ZrSnNi4 (F-43m), P = 2.5 GPa | GGA-PBEsol | lowest zone-centre optic mode frequency (negative when imaginary): 45.94 cm^-1
AgCuAl2O4 (P-6m2), -1.2% biaxial strain in the (0001) plane | GGA-PBEsol (remark: without LO-TO splitting) | ω_max(Γ): 824 cm^-1
CsIn2 (Imma) | GGA-PBEsol | electronic density of states near the Fermi level (within about 0.2 eV): 0.797 states/eV per atom
Ti2Ge2O7 (C2/m) | MACE-MPA-0 (machine-learned potential) (remark: doubtful: it relaxed to a cell whose proportions differ from the given one's by over 8%) | lowest zone-centre optic mode frequency (negative when imaginary): -80.47 cm^-1
Ti4C3N (Cmmm) | r2SCAN meta-GGA | volume per atom: 10.0 Å3/atom
GaBNSb (P3m1), +3.6% biaxial strain in the (0001) plane | r2SCAN meta-GGA | perpendicular strain ε⊥ along the (0001) normal: -0.769 %
Co3Si (P6_3/mmc), (10-10)-plane biaxial strain: +3%, cell clamped out of plane | HISS | electronic density of states near the Fermi level (within about 0.2 eV): 0.464 states/eV per atom | strain energy Es: 36.45 meV/atom | average in-plane stress (tensile positive): 18.44 GPa
HfSn2GeO8 (Cmm2) | mBJ | calculated band-gap energy: 3.51 eV
SnGe2SiTe8 (P-4) | GGA-PBEsol | E_f: 0.01 eV per atom
Sc2NiSb (Amm2), lattice parameters set to Sc2NiAs values | DFT-LDA | electronic density of states near the Fermi level (within about 0.2 eV): 0.623 states/eV per atom | average band velocity magnitude at EF: 2.877 10⁵ m/s
MgAg2GeS4 (I-4) | r2SCAN meta-GGA | volume per atom: 22.4 Å3/atom
monoclinic WO3 (P2_1/c) | GGA-PBEsol | lowest zone-centre optic mode frequency (negative when imaginary): 26.29 cm^-1